InGaZnO4 (R3m) with Ta on 11.1% of the Ga sites (1.4×10²¹ cm⁻³), crystal with Ga and Zn in separate layers, periodic array of neutral dopants, at the undoped r2SCAN lattice, site symmetry m, no spin-orbit coupling
functional: r²SCAN
remark: not checked against measurements; another form is close in energy, and other methods may prefer it
mean energy of the lowest Ta d level in the conduction band above the valence band edge: 3.96 eV
minimum energy of the lowest Ta d level in the CB, measured from the valence band maximum: 3.81 eV
top of the lowest tantalum d level in the conduction band relative to the valence band maximum: 4.01 eV
occupancy of the lowest Ta d level in the conduction band: 0.0 %
Ta contribution to the lowest Ta d level in the conduction band: 61 %